Compound, System, Theory, Remark, Result
perovskite SrHfO3 with 1 La for Sr and 1 N for O in 8 formula units, "lowest arrangement found, stress-free, space group Pm, pseudocubic axes a ≤ b ≤ c", PBEsol on r2SCAN+rVV10 geometries, not checked against measurements, "mean Born dynamical charge of nitrogen in the a direction -2.50 e; avg. N Born effective charge (BEC, bb component) -2.85 e; mean N Born charge Z* parallel to the c axis -5.00 e"
rutile TiO2 with 1 N for O and 1 F for O in 16 formula units, "lowest arrangement found, stress-free, space group Fmm2, the ideal rutile cell's axes a ≤ b", PBEsol on r2SCAN+rVV10 geometries, not checked against measurements, "mean Born dynamical charge of nitrogen in the a direction -3.64 e; avg. N Born effective charge (BEC, bb component) -3.64 e; mean N Born charge Z* parallel to the c axis -4.18 e; mean Born dynamical charge of fluorine in the a direction -1.76 e; avg. F Born effective charge (BEC, bb component) -1.76 e; mean F Born charge Z* parallel to the c axis -2.04 e"
N-doped anatase TiO2 (2 N on O sites and 1 O vacancy per 16 formula units), "lowest arrangement found, stress-free, space group Pm, the ideal anatase cell's axes a ≤ b", PBEsol on r2SCAN+rVV10 geometries, not checked against measurements, "mean Born dynamical charge of nitrogen in the a direction -0.90 e; avg. N Born effective charge (BEC, bb component) -5.27 e; mean N Born charge Z* parallel to the c axis -3.23 e"